Compound; Symmetry; Functional; B_0 [GPa]
YFe2In; Pmma; r²SCAN; 84
BiAlO4; Cmmm; r²SCAN; 194
Ca3Ni; #63; r2SCAN+rVV10; 26
Ag7Al; #225; r²SCAN; 108
Y2ZnAs; #38; r²SCAN; 78
Ti8Ru3Pd; #123; r²SCAN; 169
MnNi4Ge; C2/m; r²SCAN; 187
LaYGa3; #63; r²SCAN; 73